Q: What does r²SCAN + T-matrix and Boltzmann transport give for Be_{C} in 4H-silicon carbide (P63mc, No. 186) (4H polytype, Be displaced from the quasi-cubic C site into a vacancy-interstitial-like configuration, q = +4, defect density 1e20 cm^-3, without phonon-carrier scattering) (remark: this method missed its lab check on dopants that give free carriers; the defect's scattering is probably a little low)?
A: The in-plane (⊥ c) lattice thermal conductivity at 300 K is 197 W m-1 K-1 and the lattice thermal conductivity along the c axis at 300 K is 176 W m-1 K-1.